First-principles data

SevenNet-l3i5 (machine-learned potential) predicts that Au1 Cu2 Pt1 Zn4 [Pmmm, No. 47] has a formation energy of -0.25 eV/atom.

GGA-PBE predicts that C1 Ga2 O1 [P3m1, No. 156] has a formation energy of -0.45 eV/atom.

GGA-PBE predicts that Al6 Cu5 Rh1 [Pmmm, No. 47] has a formation energy of -0.35 eV/atom.

GGA-PBE predicts that Pb2ZrTiO6 [Cm] has a formation energy of -2.41 eV/atom.